Computed values

trigonal ordered PdSe0.75S1.25 (#156) | rVV10 | density of states within about 0.4 eV of the Fermi level: 0.387 states/eV per atom | energy of mixing from PdSe2 and PdS2 in the P-3m1 structure: 3.124 meV/atom
orthorhombic La5Ru2Ga (#69), Pb_Ga center, 1 in 4 | HSE06 (remark: doubtful: the cells may differ in a second way, such as a distortion that only some of them made, so their differences needn't come from the stated change) | density of states within about 0.4 eV of the Fermi level: 0.668 states/eV per atom